DFT results

At the LAK on r2SCAN geometries level, a Ga atom (bonded to 5 O; 2.87 Å from the defect) at interstitial H (charge -1; as a hydroxyl; nearest metals Ga at 2.4 Å, In at 2.6 Å, Ga at 2.7 Å, Ga at 2.9 Å and Ga at 2.9 Å) in a-InGaO (In:Ga = 1:5) (remark: such values missed their lab check; a learned potential made the glass; metals trap two of the electrons, and in HSE06 such forms are almost never as stable as charge +1) shows a quadrupole coupling C_Q of ⁷¹Ga of 13.6 MHz.
At the LAK on r2SCAN geometries level, a Ga atom (bonded to 4 O; 2.88 Å from the defect) at interstitial H (charge +1; as a hydroxyl; nearest metals Ga at 2.4 Å, Zn at 2.6 Å, Ga at 2.7 Å, Ga at 2.9 Å and Zn at 3.0 Å) in amorphous oxide with a metal composition of In:Ga:Zn = 1:3:2 (remark: such values missed their lab check; a learned potential made the glass) shows a quadrupole coupling C_Q of ⁷¹Ga of 16.2 MHz.
According to r²SCAN, a Ga atom (bonded to 4 O; 3.66 Å from the defect) at interstitial H (charge -1; as H on metal; nearest metals Ga at 1.6 Å, Zn at 1.8 Å, Ga at 2.9 Å, Ga at 3.2 Å and Zn at 3.2 Å) in amorphous Ga-Zn oxide (Ga:Zn = 2:1) (remark: such values missed their lab check; a learned potential made the glass; usually not the lowest form at this charge) has a quadrupole coupling C_Q of ⁷¹Ga of -15.4 MHz and a field-gradient asymmetry η of 0.42.
According to HSE06 on r2SCAN geometries, a Ga atom (bonded to 4 O at 1.81 to 1.89 Å) (the lower in coupling of 2 such) in amorphous oxide with a metal composition of In:Ga:Zn = 1:4:1 (defect-free, quenched sample 8) (remark: such values missed their lab check; a learned potential made the glass) has a quadrupole coupling C_Q of ⁷¹Ga of -23.3 MHz.
According to r²SCAN, a Ga atom (bonded to 4 O; 3.60 Å from the defect) at an O vacancy holding one H (charge +1; as H on metal; the missing O was bonded to 2 In, 1 Ga and 1 Zn; nearest metals Ga at 1.6 Å, Zn at 2.1 Å, In at 2.4 Å, In at 2.5 Å and Ga at 3.2 Å) in amorphous In-Ga-Zn oxide (In:Ga:Zn = 4:1:1) (remark: such values missed their lab check; a learned potential made the glass; the sign means little, as η is near 1) has a quadrupole coupling C_Q of ⁷¹Ga of -9.0 MHz and a field-gradient asymmetry η of 0.91.
According to HSE06 on r2SCAN geometries, a Ga atom (bonded to 4 O; 2.98 Å from the defect) at an O vacancy holding two H (charge 0; as two H on metals; the missing O was bonded to 3 Ga; nearest metals Ga at 1.6 Å, Ga at 2.1 Å, Ga at 2.4 Å, In at 3.3 Å and Ga at 3.4 Å) in a-InGaO (In:Ga = 1:1) (remark: such values missed their lab check; a learned potential made the glass; includes a lasting rearrangement of the glass; the sign means little, as η is near 1) has a quadrupole coupling C_Q of ⁷¹Ga of -16.8 MHz.
At the r²SCAN level, a Ga atom (bonded to 4 O; 3.94 Å from the defect) at an O vacancy holding one H (charge -1; as H on metal; the missing O was bonded to 2 In and 2 Zn; nearest metals In at 2.0 Å, Zn at 2.0 Å, In at 2.1 Å, Zn at 2.3 Å and Ga at 3.4 Å) in amorphous oxide with a metal composition of In:Ga:Zn = 2:1:2 (remark: such values missed their lab check; a learned potential made the glass; it may ionize in a larger cell; metals trap two of the electrons, and in HSE06 such forms are almost never as stable as charge +1) shows a quadrupole coupling C_Q of ⁷¹Ga of 13.1 MHz and a field-gradient asymmetry η of 0.81.
According to HSE06 on r2SCAN geometries, a Ga atom (with a share of the trapped electrons; neighbours O at 1.87, 1.88 and 1.91 Å; nearest metal In at 2.73 Å; 2.6 Å from the defect) at interstitial H (charge -1; as a hydroxyl; nearest metals Ga at 2.6 Å, In at 2.7 Å, In at 2.7 Å, Zn at 2.8 Å and Zn at 2.8 Å) in amorphous oxide with a metal composition of In:Ga:Zn = 3:1:2 (remark: such values missed their lab check; a learned potential made the glass; metals trap two of the electrons, and in HSE06 such forms are almost never as stable as charge +1; includes a lasting rearrangement of the glass) has a quadrupole coupling C_Q of ⁷¹Ga of 17.2 MHz and a field-gradient asymmetry η of 0.29.
At the HSE06 on r2SCAN geometries level, a Ga atom (bonded to 5 O; 2.57 Å from the defect) at interstitial H (charge +1; as a hydroxyl; nearest metals Ga at 2.4 Å, Ga at 2.4 Å, Ga at 2.6 Å, Zn at 2.7 Å and Zn at 3.1 Å) in amorphous Ga-Zn oxide (Ga:Zn = 5:1) (remark: such values missed their lab check; a learned potential made the glass) shows a quadrupole coupling C_Q of ⁷¹Ga of 25.2 MHz.
According to HSE06 on r2SCAN geometries, a Ga atom (bonded to 6 O; 3.13 Å from the defect) at an O vacancy (charge +2; the missing O was bonded to 3 Ga; nearest metals Ga at 2.1 Å, Ga at 2.1 Å, Ga at 2.2 Å, Ga at 3.1 Å and Ga at 3.1 Å) in non-crystalline Ga2O3 (remark: such values missed their lab check; a learned potential made the glass) has a quadrupole coupling C_Q of ⁷¹Ga of 10.6 MHz.
According to r²SCAN, a Ga atom (bonded to 5 O; 3.68 Å from the defect) at interstitial H (charge +1; as a hydroxyl; nearest metals Zn at 2.3 Å, Zn at 2.5 Å, Ga at 2.6 Å, Zn at 2.8 Å and Ga at 2.9 Å) in a-GaZnO (Ga:Zn = 1:2) (remark: such values missed their lab check; a learned potential made the glass; includes a lasting rearrangement of the glass) has a quadrupole coupling C_Q of ⁷¹Ga of -25.6 MHz and a field-gradient asymmetry η of 0.80.
At the r²SCAN level, a Ga atom (bonded to 4 O at 1.84 to 1.91 Å) (the lower in coupling of 2 such) in amorphous In-Ga-Zn oxide (In:Ga:Zn = 1:2:1) (defect-free, quenched sample 6) (remark: such values missed their lab check; a learned potential made the glass) shows a quadrupole coupling C_Q of ⁷¹Ga of 24.3 MHz and a field-gradient asymmetry η of 0.36.
According to HSE06 on r2SCAN geometries, a Ga atom (bonded to 5 O; 3.54 Å from the defect) at interstitial H (charge +1; as a hydroxyl; nearest metals Ga at 2.4 Å, Zn at 2.4 Å, Ga at 2.7 Å, Ga at 2.7 Å and Zn at 2.9 Å) in a-GaZnO (Ga:Zn = 1:1) (remark: such values missed their lab check; a learned potential made the glass; includes a lasting rearrangement of the glass) has a quadrupole coupling C_Q of ⁷¹Ga of 25.2 MHz.
According to HSE06 on r2SCAN geometries, a Ga atom (neighbours O at 1.84, 1.88 and 1.88 Å; H at 1.54 Å; nearest metal Ga at 2.96 Å; 1.54 Å from the defect) at an O vacancy holding one H (charge -1; as H on metal; the missing O was bonded to 1 In and 2 Ga; nearest metals Ga at 1.7 Å, In at 1.8 Å, Ga at 2.1 Å, Ga at 3.0 Å and Ga at 3.5 Å) in amorphous oxide with a metal composition of In:Ga:Zn = 2:3:1 (remark: such values missed their lab check; a learned potential made the glass; the structure isn't a minimum in HSE06; metals trap two of the electrons, and in HSE06 such forms are almost never as stable as charge +1; includes a lasting rearrangement of the glass) has a quadrupole coupling C_Q of ⁷¹Ga of 25.0 MHz and a field-gradient asymmetry η of 0.70.
At the r²SCAN level, a Ga atom (bonded to 4 O; 3.42 Å from the defect) at an O vacancy with one H 2.5 Å away (charge -1; as H on metal; the missing O was bonded to 1 In and 2 Zn; the metals nearest to the vacant site are Zn at 1.2 Å, In at 1.9 Å, Zn at 2.8 Å, Ga at 3.1 Å and Ga at 3.4 Å) in underdense amorphous InGaZnO4 of density 5.24 g/cm³ (remark: such values missed their lab check; a learned potential made the glass; metals trap two of the electrons, and in HSE06 such forms are almost never as stable as charge +1) shows a quadrupole coupling C_Q of ⁷¹Ga of -12.7 MHz and a field-gradient asymmetry η of 0.17.
At the r²SCAN level, a Ga atom (with a share of the trapped electrons; neighbours O at 1.83, 1.86 and 1.91 Å; nearest metal In at 2.64 Å; 3.37 Å from the defect) at interstitial H (charge -1; as a hydroxyl; nearest metals In at 2.6 Å, In at 2.8 Å, In at 2.8 Å, In at 2.8 Å and Ga at 2.8 Å) in a-InGaO (In:Ga = 2:1) (remark: such values missed their lab check; a learned potential made the glass; metals trap two of the electrons, and in HSE06 such forms are almost never as stable as charge +1; includes a lasting rearrangement of the glass; the sign means little, as η is near 1) shows a quadrupole coupling C_Q of ⁷¹Ga of 15.9 MHz and a field-gradient asymmetry η of 0.93.
According to r²SCAN, a Ga atom (bonded to 4 O; 2.45 Å from the defect) at an O vacancy holding one H (charge -1; as H on metal; the missing O was bonded to 2 In and 1 Ga; nearest metals In at 1.9 Å, Ga at 1.9 Å, In at 2.4 Å, Zn at 2.6 Å and Zn at 3.3 Å) in amorphous oxide with a metal composition of In:Ga:Zn = 2:1:3 (remark: such values missed their lab check; a learned potential made the glass; it may ionize in a larger cell; metals trap two of the electrons, and in HSE06 such forms are almost never as stable as charge +1) has a quadrupole coupling C_Q of ⁷¹Ga of 14.3 MHz and a field-gradient asymmetry η of 0.30.
At the HSE06 on r2SCAN geometries level, a Ga atom (with a share of the trapped electrons; neighbours O at 1.85, 1.90 and 1.94 Å; nearest metal In at 2.61 Å; 1.68 Å from the defect) at an O vacancy (charge 0; the missing O was bonded to 1 In and 2 Ga; nearest metals In at 1.6 Å, Ga at 1.7 Å, Ga at 2.2 Å, Zn at 3.4 Å and Zn at 3.5 Å) in amorphous In-Ga-Zn oxide (In:Ga:Zn = 2:1:1) (remark: such values missed their lab check; a learned potential made the glass) shows a quadrupole coupling C_Q of ⁷¹Ga of -21.6 MHz and a field-gradient asymmetry η of 0.61.
According to r²SCAN, a Ga atom (neighbours O at 1.84, 1.86, 2.08 and 2.18 Å; H at 1.54 Å; nearest metal Ga at 3.08 Å; 1.54 Å from the defect) at an O vacancy with two H 3.5 and 4.1 Å away (charge 0; as two H on metals; the missing O was bonded to 1 In and 2 Ga; the metals nearest to the vacant site are Ga at 2.0 Å, In at 2.0 Å, Ga at 2.3 Å, In at 3.0 Å and In at 3.5 Å) in a-InGaO (In:Ga = 1:2) (remark: such values missed their lab check; a learned potential made the glass) has a quadrupole coupling C_Q of ⁷¹Ga of 29.6 MHz and a field-gradient asymmetry η of 0.23.
According to LAK on r2SCAN geometries, a Ga atom (bonded to 4 O; 3.77 Å from the defect) at an O vacancy with one H 2.2 Å away (charge -1; as H on metal; the missing O was bonded to 2 Ga and 1 Zn; the metals nearest to the vacant site are Ga at 1.6 Å, Zn at 1.7 Å, Ga at 2.7 Å, Zn at 3.1 Å and Zn at 3.2 Å) in amorphous oxide with a metal composition of In:Ga:Zn = 1:1:2 (remark: such values missed their lab check; a learned potential made the glass; metals trap two of the electrons, and in HSE06 such forms are almost never as stable as charge +1; includes a lasting rearrangement of the glass) has a quadrupole coupling C_Q of ⁷¹Ga of 29.5 MHz.
At the HSE06 on r2SCAN geometries level, a Ga atom (neighbours O at 1.83, 1.84 and 1.90 Å; H at 1.61 Å; nearest metal Zn at 2.99 Å; 1.61 Å from the defect) at an O vacancy holding one H (charge +1; as H on metal; the missing O was bonded to 2 Ga and 2 Zn; nearest metals Zn at 1.8 Å, Ga at 1.9 Å, Ga at 2.4 Å, Zn at 2.4 Å and Ga at 3.5 Å) in amorphous oxide with a metal composition of In:Ga:Zn = 1:3:6 (remark: such values missed their lab check; a learned potential made the glass) shows a quadrupole coupling C_Q of ⁷¹Ga of 15.0 MHz and a field-gradient asymmetry η of 0.05.